Q: What does DFT-PBEsol give for Ba3MgTe4 (space group Pm-3m) (remark: doubtful: the cell and its end members may not have kept one structure)?
A: The formation energy referenced to the Fm-3m phases of BaTe and MgTe is 143.9 meV per atom.

Q: What does DFT-r2SCAN give for K2MnCl4Br2 (space group I4/mmm, No. 139) (remark: without LO-TO splitting)?
A: The ω_max(Γ) is 349 cm-1.

Task: estimate the TASK result for MoPdNi2Ge2 (space group P4mm, No. 99).
Answer: near-Fermi-level density of states (DOS, window half-width ≈ 0.2 eV) 0.774 states/eV per atom

Q: What does DFT-HSE06 give for MgSe (space group R3m, No. 160) (+1% strain applied along the [1-100] axis)?
A: The calculated direct band gap is 3.596 eV.
In experiments on unstrained MgSe (zinc blende, F-43m), the band gap is 4.05 eV (300 K).

Q: What does DFT-r2SCAN give for Sr8RuPt3 (space group Pm-3m, No. 221)?
A: The mean atomic volume is 32.9 A^3/atom.

Task: estimate the vdW-DF-C09 result for I2Br (space group C2, No. 5) (remark: without LO-TO splitting).
Answer: ω_max(Γ) 171 cm-1

Q: What does DFT-r2SCAN give for CaLaZnCu (space group P3m1, No. 156)?
A: The mass per unit volume is 4.872 g/cm^3, the average nearest-neighbour interatomic distance is 2.721 angstrom, the lattice parameter a is 5.115 angstrom, the lattice parameter c is 4.632 angstrom and the average distance from the Zn site to its 2 nearest neighbors is 2.316 angstrom.

Q: What does DFT-PBEsol give for Y3Zn2 (space group Cmmm, No. 65)?
A: The frequency of the lowest Γ-point optical mode (negative values denote imaginary frequencies) is 83.15 cm-1.

Q: What does SCAN+rVV10 give for Zr2PdCu3In2 (space group P-4m2, No. 115) (remark: doubtful: it includes the strain energy of another functional's geometry)?
A: The E_f is -0.46 eV atom⁻¹.

Q: What does DFT-r2SCAN give for In2GaAuO6 (space group P-1) (on the lattice of ScIn2AuO6)?
A: The average nearest-neighbour interatomic distance is 2.042 angstrom and the average distance from the Ga site to its 6 nearest neighbors is 2.077 angstrom.

Q: What does DFT-r2SCAN give for TiTaAl2 (space group Cmmm, No. 65)?
A: The v_t (polycrystal) is 3.310 km/s and the Debye temperature from elastic constants is 432.7 K.

Q: What does DFT-HSE06 give for orthorhombic CrB?
A: The near-Fermi-level density of states (DOS, window half-width ≈ 0.2 eV) is 0.378 states/eV per atom and the Fermi velocity averaged over the Fermi surface is 5.442 10⁵ m/s.

Q: What does optB88-vdW give for Hf2Zr2CN (space group Cmmm)?
A: The mean atomic volume is 16.2 A^3/atom.

Task: estimate the DFT-HSE06 result for TiPtAl2 (space group P4/mmm, No. 123) (remark: doubtful: it includes the strain energy of another functional's geometry).
Answer: E_f -0.82 eV atom⁻¹

Task: estimate the WC result for RbK2LaBr6 (space group R3, No. 146) ((0001) biaxial strain, ε = -0.5%).
Answer: E(ε) − E(0) 0.136 meV per atom and ⟨σ_∥⟩ (tension positive) -0.109 GPa

Task: estimate the r2SCAN+D3(BJ) result for cubic antiperovskite Sr3GeO (space group Pm-3m).
Answer: E_f -1.62 eV atom⁻¹